formula; space group; case; theory; remark; result
polar orthorhombic HfO₂; Pca2₁; (Ta_Hf + C_O) complex, charge -1, at a 4-fold site of O, C1 symmetry, local vibrational mode: the only one, mainly a stretch of Ta-C; r2SCAN; its lab check passed, but had no case like this; ¹²C→¹³C isotope shift of the harmonic frequency for the defect's C atom -32.0 cm^-1
gas-phase dissociative ionization e⁻ + Ir(Me-amd)(C2H4)2 → Ir(Me-amd)(C2H4) + C2H4⁺ + 2 e⁻; -; Me-amd: N,N'-dimethylacetamidinato; r2SCAN-D4//ωB97X-D3(BJ); not checked against measurements; reaction threshold energy from thermochemistry at 0 K 12.43 eV
silicon-doped HfO₂, monoclinic P21/c polymorph, 6.25% cation-site doping; -; Hf₃₀Si₂O₆₄ SQS supercell, one configuration, matched to the polar phase's (001) plane at -2% biaxial strain, own lowest-energy orientation; r2SCAN+rVV10; -; "mean Born dynamical charge of Si 4.38 e; mean Born dynamical charge of Hf 5.11 e; mean Born dynamical charge of O -2.53 e"
the gas-phase reaction [ZnHEt]2 → 2 ZnHEt; -; -; PBE0-D3(BJ); not checked against measurements; "ΔH_diss(298 K) 46.2 kJ/mol; reaction entropy at 298 K and 1 bar 156 J/(mol K)"
rhombohedral BaTiO₃; -; Bᵢ center; r2SCAN; -; Q_Bader(B), q = +3 2.37 e
reaction Rh(MeCp)(chd)* → Rh(cyclo[CH2CHCHCHCHCH])(MeCp)* + H* on Rh(111); -; chd: 1,3-cyclohexadiene; RPBE//rev-vdW-DF2; this method puts whole depositions too far uphill; reaction energy with each species adsorbed separately -0.91 eV
α-Al₂O₃; R-3c; H_O center, BTE-RTA, T = 300 K, n_def = 1 × 10^20 cm^-3, charge q = -1, H relaxed into a vacancy–H_i-like complex, phonon–electron scattering omitted; HSE06 (partly with r2SCAN force constants) + T-matrix and Boltzmann transport; "the same calculation in r2SCAN missed its lab check on dopants that give free carriers; the defect's scattering is probably a little low"; "phonon frequency at 50% thermal conductivity accumulation 4.5 THz; Λph at 50% cumulative κph 42 nm"
anatase TiO2; I41/amd; Mn on Ti's site, in its lowest form at each charge; r2SCAN; not checked against measurements; defect relaxation volume for q = 0 -4.0 Å^3
gaseous AlS⁺; -; triplet, cation of: aluminium monosulfide; ωB97X-D3(BJ); -; Al–S separation 2.163 angstrom
an isolated pair of neutral Rb and Tc atoms; -; lowest electronic state found, head-on collision, by centre-of-mass energy; scalar-relativistic CCSD(T); "not checked against measurements; less sure, as one determinant describes the pair poorly"; apsis of the collision at 1 eV 2.325 angstrom
CH₃I adsorbed on the Ru (0001) facet; -; -; rev-vdW-DF2; -; "minimum adsorbate–surface I–Ru distance 2.70 angstrom; r_max(C–H), adsorbate-internal bonds 1.10 angstrom; internal C-I bond length of the adsorbate 2.24 angstrom"
formation of [Si(C₃H₂O₄)(C₃H₃O₄)(OH)(H₂O)₂] from [Si(C₃H₃O₄)(OH)₃] and C₃H₄O₄ in aqueous solution; -; ligand, in any protonation state: malonate; r2SCAN-D4/SMD//B3LYP-D4 with no outer waters; not checked against measurements, and ωB97M-V/SMD's mean absolute error on binding constants is 8.1 log units; base-10 logarithm of the equilibrium constant at 25 °C -8.7